DFT results

According to r2SCAN, the scandium indium sulfide Sc₃InS₆ (C2, monoclinic) has a shear modulus of elasticity of 36 GPa and a Young's modulus of 90 GPa.
According to r2SCAN, the Fe-Co-Al compound Fe₅Co₆Al (P3̄m1, trigonal) has a total magnetic moment per atom of 2.07 Bohr magnetons per atom.